Calculated properties

We ran DFT-r2SCAN on a sheet of InS in P63/mmc (1 layer) and found that its ionization potential is 6.70 eV.

We ran PBE+D3(BJ) on the (11-20) surface of Ca2Cl3Br in P-6m2 (4.7 Å film) and found that its ionization potential is 6.51 eV.

When the (010) ordered Ga₀.₅Al₀.₅BN₂ surface in Cm (7.1 Å thick film) is calculated with DFT-PBE, the ionization potential is 5.24 eV.

We ran DFT-PBE on the (001) orthorhombic lithium magnesium nitride surface (10.0 Å thick film) and found that its ionization potential is 2.88 eV.

When a two-dimensional (2D) nanosheet of MoSeTe in P3m1 (layer count 3) is calculated with rev-vdW-DF2 (remark: doubtful), the ionization potential is 5.14 eV.

We ran rSCAN on Bi on the Sb site in a sheet of SnSb₂Te₄ (substituted fraction x = 1/8) and found that its ionization potential is 5.07 eV.

When the (112̄0) wurtzite aluminum arsenide surface in P6₃mc (10.0 Å thick film) is calculated with DFT-HSE06, the ionization potential is 5.92 eV. In experiments on AlAs (F-43m), the ionisation energy is 6 eV.

When the (100) ordered In₀.₄Al₀.₆As surface in Imm2 (8.3 Å thick film) is calculated with DFT (LDA), the ionization potential is 5.30 eV.

We ran r²SCAN+rVV10 on a two-dimensional (2D) nanosheet of alpha-titanium nitride bromide in Pmmn (layer count 2) and found that its ionization potential is 6.55 eV.

We ran PBE0@PBE on the (110) surface of thortveitite-type In2Ge2O7 in C2/m (15.7 Å film) and found that its ionization potential is 9.17 eV.

When the (010) ordered Hf₀.₅Zr₀.₅S₂ surface in P2₁/c (12.5 Å thick film) is calculated with HSE06@PBE, the ionization potential is 6.95 eV.

We ran DFT-PBE on the (110) surface of LiAgTe in F-43m (4.6 Å film) and found that its ionization potential is 4.32 eV.

When the (112̄0) YScAlN₃ surface in P3m1 (9.5 Å thick film) is calculated with DFT-r2SCAN, the ionization potential is 3.24 eV.

When the (101̄0) 6H-zinc sulphide surface in P6₃mc (7.8 Å thick film) is calculated with r²SCAN+D3(BJ)-ATM, the ionization potential is 5.35 eV. Experiment gives ZnS (phase not stated) an ionisation energy of 7.5 eV.

We ran revPBE+D3(BJ) on a sheet of Sb2Te3 in R-3m (1 layer) and found that its ionization potential is 4.04 eV.

When the (11-20) surface of GaAl3AsSb3 in R3m (4.3 Å film) is calculated with r²SCAN+rVV10, the ionization potential is 5.41 eV.

We ran DFT-PBEsol on the (010) ordered PbSe₀.₄Te₀.₆ surface in C2/m (9.5 Å thick film) and found that its ionization potential is 4.53 eV.

When the (001) rutile germania surface (7.2 Å thick film) is calculated with DFT-PBEsol, the ionization potential is 7.00 eV.

We ran PBE+D3 on the (010) CaHgF₄ surface in Cmmm (11.1 Å thick film) and found that its ionization potential is 7.10 eV.

We ran HSE06@PBE on the (100) HfSnO₄ surface in P4̄2₁m (4.8 Å thick film) and found that its ionization potential is 9.04 eV.

When the (101̄1) trigonal tellurium surface in P3₁21 (9.5 Å thick film) is calculated with DFT-HSE06, the ionization potential is 4.79 eV. Experimentally, Te (P3121) has an ionisation energy of 4.9 eV (photoemission threshold).

When a (110)-oriented slab of ordered Mg₀.₅Zn₀.₅O (thickness ≈ 8 Å, indexed as {100} in the underlying cubic cell, Ge substituted for the outermost Zn) is calculated with PBE0@PBE, the ionization potential is 5.46 eV.

When the (010) Ba₃Cd₂As₄ surface in C2/m (4.7 Å thick film) is calculated with DFT-PBE, the ionization potential is 2.83 eV.

We ran DFT-r2SCAN on the (010) PbSnS₂ surface in Amm2 (8.1 Å thick film) and found that its ionization potential is 5.40 eV.